According to HSE06 ΔSCF on r²SCAN+rVV10 geometries, a surface Hf atom (bonded to 5 O, and to N of the adsorbate; 0.6 Å below the adsorbate-free surface's top heavy atom; one of 2 alike) beside intact adsorbed Hf(NMe2)4 on clean monoclinic HfO2(001) slab (coverage = 0.95/nm2) (remark: its lab check passed, but had no case like this; the surface is metastable, as it has a lower form; partly dissociated, with a bond stretched by over 18%; includes a rearrangement of the slab; its calibration, in a metal, may not carry over; less sure for a transition metal in a compound) has a binding energy Eb of the hafnium 4f7/2 level with respect to the vacuum level of the surface without adsorbates (calibrated to one measured line) of 21.75 eV.
At the r²SCAN+rVV10 level, FE HfO2(111) (Pca2_1) between (111)-oriented silver plates with no voltage across them (tFE = 6 cation layers, Ag (fcc) strained to the FE, abrupt interfaces, single domain, P referenced to Fm-3m fluorite) (remark: this method missed its lab check; the electrode is strained by up to 7.0%; an electrode reconstructed; includes any change in the interface's bonding) shows a ΔΦB for electrons (P away from electrode − P toward electrode) of 0.58 eV and an effective electrode screening length (λ_eff) of 0.105 angstrom.
At the r²SCAN+rVV10 with PBEsol's Born charges and ε∞ level, Ba5Zr4O13 (space group Ccce) (remark: its symmetry isn't settled) shows a static dielectric constant (at 0 K) of 40.8.
According to HSE06 ΔSCF, a Si atom (bonded to 4 Si at 2.34 to 2.37 Å; 3.8 Å from the defect's centre; 6.5 Å into the Si from the other interface) at a Si vacancy (charge 0; 8.6 Å into the Si from the interface) in a stack of SiO2 on Si(110) (remark: atoms' shifts narrowly missed their lab check; one small model of the interface; the frozen core made Si's shifts 12% too large in test molecules) has a ΔEB(Si 2p) relative to the same atom in the defect-free system of -0.10 eV.
According to RPBE//rev-vdW-DF2, the surface reaction CH3OH* → CH2OH* + H* over Ru(0001) at a chd coverage of 1.9 per nm² (1.59 nm² cell, chd: 1,3-cyclohexadiene) (remark: not checked against measurements) has a ΔE_rxn (species adsorbed separately) of 0.04 eV.
According to harmonic transition-state theory on RPBE//rev-vdW-DF2, the reaction CH4* → CH3* + H* on Ni/Si-terminated NiSi(111) precovered with 5.2 CH3 per nm² (1.16 nm² cell) has a log10 of the forward rate constant in s⁻¹ at 200 °C of -10.7, a log10 of the forward rate constant in s⁻¹ at 300 °C of -7.0, a log10 of the forward rate constant in s⁻¹ at 400 °C of -4.4, a log10 of the reverse reaction rate per site in s⁻¹ at unit coverages and 300 °C of 7.3 and a log10(sr) at 300 °C, with sr the reactive sticking coefficient without blocking by the layer of -20.9.
At the r²SCAN+rVV10 level, a SrZrO3-based perovskite alloy with 1 Y on the Zr sublattice and 1 F on the O sublattice per 8 formula units (lowest-energy config. found, stress = 0, SG P1, pseudocubic a ≤ b ≤ c) (remark: not checked against measurements; the cell is polar, so this may be a frozen ferroelectric's response; includes local shifts around the defects) shows an ionic polarisation using formal charges of 1.4 μC/cm2.
According to RPBE ΔSCF on r²SCAN+rVV10 geometries, an O atom (bonded to H and C, and to Co of the surface) of intact adsorbed BuOH on uncovered (0001) face of cobalt (coverage = 1.19/nm2) (remark: its lab check passed, but had no case like this) has an O 1s core-level binding energy (CLBE, Fermi-level reference, aligned to one measured peak) of 533.04 eV.
According to rev-vdW-DF2, subsurface interstitial Cl under the Al-terminated NiAl(100) surface (1.5 Cl atoms/nm², most stable site 2.15 to 4.3 Å deep) (remark: this method missed its lab check on pure metals; the clean slab may be magnetic; a host atom moved far off its site; metastable, as a structure with a displaced host atom lies over 1 eV lower) has a chlorine incorporation energy for μ_Cl = E(HCl) − ½ E(H2) (gas-phase references, negative if exothermic) of 5.10 eV.
At the PBEsol on HSE06 geometries level, the iron-phosphorus pair (Fe_{Ga}–P_{N}) in wurtzite GaN (charge -1, spin 2, about Cs symmetry, nucleus: Ga with 4 N at 1.90 to 1.96 Å, 3.22 Å from the atom with the most spin, mean of 2 alike) (remark: the isotropic part lacks core polarization) shows an isotropic hyperfine parameter a(⁶⁹Ga) of 14.2 MHz and an axial hyperfine coupling constant b of ⁶⁹Ga (with A∥ = a + 2b) of 0.85 MHz.
According to DFT-r2SCAN, an In atom (bonded to 6 O; 2.61 Å from the defect) at interstitial H (charge +1; as a hydroxyl; nearest metals Zn at 2.3 Å, In at 2.5 Å, In at 2.6 Å, In at 2.8 Å and In at 2.9 Å) in amorphous ternary oxide containing indium and zinc in a mole ratio of 1 to 2 (remark: not checked against measurements; a learned potential made the glass; without the cell's charged background, about 0.2 eV higher per unit of positive charge; with the core hole its sign may differ) has an In 1s BE shift (initial state only) vs. mean In BE of the defect-free film of 0.02 eV and an initial-state chemical shift of the In 1s XPS binding energy from the same atom's defect-free value of 0.15 eV.
According to DFT-r2SCAN, an O atom (bonded to 4 Zn; 2.80 Å from the defect) at an O vacancy holding one H (charge +1; as H on metal; the missing O was bonded to 1 In and 3 Zn; nearest metals Zn at 1.7 Å, Zn at 2.2 Å, In at 2.2 Å, Zn at 2.5 Å and Zn at 3.2 Å) in amorphous ternary oxide containing indium and zinc in a mole ratio of 1 to 3 (remark: not checked against measurements; a learned potential made the glass; without the cell's charged background, about 0.2 eV higher per unit of positive charge; with the core hole its sign may differ) has an O 1s BE shift (initial state only) vs. mean O BE of the defect-free film of 0.02 eV and an initial-state chemical shift of the O 1s XPS binding energy from the same atom's defect-free value of 0.20 eV.
According to DFT-HSE06, a near-interface Ga vacancy, SiO2 on the polar faces of Al0.25Ga0.75N (Al0.25Ga0.75N side of interface 2, the N-face (000-1) of Al0.25Ga0.75N facing SiO2, 1.2 Å in, 4 N neighbours) (remark: one site in one model; the defect moves or rebonds away from this site; includes a wider rearrangement of the stack; not converged with the cell's size; this method missed its lab check; includes rebonding) has a vertical charge transition level above the Al0.25Ga0.75N VBM (charge +3 → +2) of 2.57 eV, a relaxation energy after the vertical transition from charge +3 to +2 of 1.54 eV and a configuration coordinate displacement ΔQ for the +3/+2 transition of 6.8 amu^½ Å.
According to r²SCAN on r²SCAN+rVV10 geometries, a Cl atom (in Cl5Si2; bonded to Si; one of 5 alike) of the adsorbed product of the step Ge-H* + Si2Cl6 → Ge-Si(SiCl3)Cl2* + HCl (SiCl3 = trichlorosilyl) on (2×1)-reconstructed Ge(100) surface with each dimer atom capped by one H (coverage = 0.78/nm2) (remark: the product may have lower forms) has a ground-state partial charge on Cl from Bader analysis of -0.73 e, a QTAIM charge of Cl in the presence of the core hole, including the hole's charge of 0.02 e, a Bader electrons gained by the adsorbate upon core-hole creation (overestimates the charge transfer) of 0.30 and a highest minus lowest initial-state Cl 2p3/2 core-level shift (CLS) among like atoms of 0.11 eV.
According to DFT-r2SCAN, a single additional Ge atom in ZrN (space group Fm-3m) (having replaced one N by kick-out, that N pushed off its site) has a net Bader charge of germanium of -0.92 e, a local magnetic moment on Ge of 0 μ_B, a V_rel of 24.6 Å³ and a shortest Ge-N interatomic distance of 1.85 angstrom.
According to r²SCAN+rVV10, a C atom (in C8H19MoN2S; bonded to N and 3 C; one of 2 alike) of the adsorbed product of the step O-Mo(NtBu)2(NMe2)* + H2S → O-Mo(NtBu)2(SH)* + HNMe2 (earlier: Mo(NtBu)2(NMe2)2 binds at O-H and loses NMe2 as HNMe2) on (101) face of alpha-cristobalite SiO2 carrying 4.9 hydroxyls per square nanometre as single silanols (coverage = 0.61/nm2) (remark: the product may have lower forms) has a C–N bond length of 1.45 angstrom, a carbon–carbon bond length of 1.53 angstrom and a height along the surface normal, measured from the adsorbate-free slab's topmost heavy atom of 2.7 angstrom.
At the DFT-r2SCAN level, a Zn atom (bonded to 5 O; to 6 O without the defect; 2.38 Å from the defect) at an O vacancy (charge +2; the missing O was bonded to 2 In and 2 Zn; nearest metals Zn at 2.1 Å, In at 2.3 Å, In at 2.3 Å, Zn at 2.4 Å and Zn at 3.5 Å) in amorphous phase of In-Ga-Zn-O with 2:1:3 cation stoichiometry (remark: not checked against measurements; a learned potential made the glass; without the cell's charged background, about 0.2 eV higher per unit of positive charge; with the core hole its sign may differ) shows a Zn 1s BE shift (initial state only) vs. mean Zn BE of the defect-free film of -0.31 eV and an initial-state chemical shift of the Zn 1s XPS binding energy from the same atom's defect-free value of 0.57 eV.
At the DFT-PBEsol level, the oxygen-titanium pair (O_{S}–Ti_{Mo}) in 2H-MoS2 (2H phase, experimental lattice parameters, -1 charge state, Cs symmetry) shows an oxygen–titanium bond distance in the defect center of 2.004 angstrom.
According to r²SCAN+rVV10 on rescaled r²SCAN geometries, oxygen in an interstitial position (O_{i}) in Nb4N3 (space group I4/mmm) (lowest-energy site, O referenced to gas-phase O2) (remark: not checked against measurements; the lowest interstitial has a host atom off its site, which may take a high barrier to reach; in the undisturbed crystal it would dissolve less, bind to vacancies more strongly and perhaps move faster) has an energy of solution ΔE_sol (ZPE not included) of -2.78 eV and a solution energy including r2SCAN zero-point energy of -2.76 eV.
At the DD-PBE0 on HSE06 geometries level, substitutional nickel on the zirconium site (Ni_{Zr}) in monoclinic ZrO2 (charge -2, spin 1, about C1 symmetry, nucleus: O with 2 Zr at 1.97 to 2.09 Å and 1 Ni at 1.98 Å, 1.98 Å from the atom with the most spin) shows an isotropic ¹⁷O hyperfine constant A_iso of -23.7 MHz, an anisotropic ¹⁷O hyperfine coupling constant b (A∥ = a + 2b) of -4.98 MHz, a ¹⁷O quadrupolar coupling constant CQ of -1.07 MHz and a N↑ − N↓ in the atom's Voronoi cell of 0.048 electrons.
At the RPBE on r²SCAN geometries level, substitutional palladium on the rhodium site (Pd_{Rh}) in RhSi (space group Pnma) (remark: not checked against measurements) shows a Pd impurity formation energy, referenced to bulk Pd and bulk Rh of 0.48 eV.
At the DFT-r2SCAN level, an In atom (bonded to 6 O; 2.93 Å from the defect) at interstitial H (charge -1; as a hydroxyl; nearest metals In at 2.4 Å, Zn at 2.5 Å, In at 2.7 Å, In at 2.9 Å and In at 2.9 Å) in amorphous ternary oxide containing indium and zinc in a mole ratio of 5 to 1 (remark: such values missed their lab check, which had only other elements; a learned potential made the glass; it may ionize in a larger cell; metals trap two of the electrons, and in HSE06 such forms are almost never as stable as charge +1) shows a ¹¹⁵In NQCC (C_Q) of 357 MHz and an EFG tensor asymmetry of 0.89.
According to DFT-r2SCAN, Rh on Ta's site in Ta3N5 (space group Cmcm) (on the 8f site with 6 N neighbours at a mean 2.09 Å) (remark: this charge state isn't settled) has a rhodium Bader net charge at a total defect charge of -2 of 1.09 e.
According to DFT-r2SCAN, Pt on Ti's site in Ti3SiC2 (space group P63/mmc) (the lowest of the inequivalent sites) has a net Bader charge of platinum of -0.57 e, a local magnetic moment on Pt of 0 μ_B, a V_rel of -1.0 Å³, a shortest Pt-C interatomic distance of 2.26 angstrom and a shortest Pt-Si interatomic distance of 2.52 angstrom.
According to ωB97X-D3(BJ), the gas-phase oxidative addition Ir(MeCp) + Cl2 → Ir(MeCp)Cl2 has a Hirshfeld partial charge on the Ir atom of the first reactant of 0.03 e, a reacting Cl–Cl bond distance in reactant 2 of 1.98 angstrom, a bond order (Mayer) of the second reactant's Cl-Cl bond involved in the reaction of 1.10 and a net atomic charge of the reacting Cl in reactant 2 by Hirshfeld partitioning of 0 e.
At the r²SCAN-D4//ωB97X-D3(BJ) level, gaseous Ti(OtBu) (name: (tert-butoxo)titanium) (remark: not checked against measurements; a ground state's spin is unsure; this method's vertical and adiabatic electronic energies are in an impossible order, so at least one is poor) shows an ionization energy without geometry relaxation of 5.63 eV, an AIE (cation rearranges) of 5.81 eV and an EA_ad of 0.85 eV.
At the RPBE ΔSCF on r²SCAN+rVV10 geometries level, a surface Pt atom (bonded to 9 Pt, and to Hf of the adsorbate; 0.1 Å above the adsorbate-free surface's top heavy atom) beside intact adsorbed HfCl4 on uncovered (111) face of platinum (coverage = 0.94/nm2) (remark: its lab check passed, but had no case like this) shows a Pt 4f7/2 core-level binding energy (CLBE, Fermi-level reference, aligned to one measured peak) of 71.37 eV and a XPS chemical shift of Pt 4f7/2 from the substrate component of 0.31 eV.
At the DD-PBE0 on r²SCAN geometries level, an extra W atom in fluorosilicate glass (SiOF) with 7% F (charge +1, mean over cells) (remark: not checked against measurements; the glass is a bond-switching model; a lower path may be missing) shows a diffusion barrier for 10 Å of travel starting at the global-minimum site of 2.01 eV.
At the r²SCAN+rVV10 level, the band of the skeletal bend at C bonded to three C and Ru (2 modes per cell) at the reacting site after the step Ru(dmbd)(CO)3 → Ru(dmbd)(CO)2* + CO (dmbd = 2,3-dimethylbutadiene) on β-Si3N4(0001) (NH2: 6.0 nm⁻², NH: 6.0 nm⁻²) (lateral cell size 1.5 nm²) (remark: not checked against measurements; the product may have lower forms) shows an IIR per cell (E ⊥ surface) of 0.5 km/mol.
According to TASK, interstitial H defect near the a-SiO2/β-Ga2O3 interface with (-201) orientation (5.2 Å into the β-Ga2O3 from interface 1, bonded to 1 O at charge +1, bonded to 1 Ga at charge -1) (remark: one site in one model; a metastable level in HSE06; the H stays a proton, with its electrons on the stack's own atoms; the same calculation in HSE06 missed its lab check) has a (0/-1) trap energy level above the β-Ga2O3 valence band (ET − EV) of 2.30 eV.
According to PBE0-D3(BJ) on r²SCAN+rVV10 geometries, the reaction Si-O + NH3 → Si-NH2 + H-O of one molecule with one Si-O bond in amorphous Hf2Si2O5N2 network (at a 1.6 Å bond chosen as representative, where the Si under attack is bound to 2 O and 2 N and the departing O to 1 Si and 2 Hf, that O having back bonds at 94° and 154° to the bond) (remark: not checked against measurements; a learned potential made the glass; other bonds change too; the search is unsure in glasses with a metal) has an initial-state energy (molecule next to the bond) referenced to the free gas and the bare glass of 0.03 eV.
According to LAK on r²SCAN geometries, an O atom (neighbours Zn at 2.04 Å (which has 5 O), Zn at 2.06 Å (4 O), In at 2.08 Å (4 O), In at 2.33 Å (6 O); 2.31 Å from the defect) at an O vacancy with one H 4.3 Å away (charge 0; as H on metal; the missing O was bonded to 2 In and 2 Zn; the metals nearest to the vacant site are Zn at 1.9 Å, In at 2.1 Å, Zn at 2.2 Å, Zn at 2.6 Å and Zn at 3.2 Å) in amorphous phase of In-Ga-Zn-O with 1:1:2 cation stoichiometry (remark: a learned potential made the glass; it may ionize in a larger cell; this form is never the stable one in HSE06) has a s-projected atomic spin population (PAW sphere) of 0.005 electrons and a p-electron spin moment of the atom within its PAW sphere of 0.054 electrons.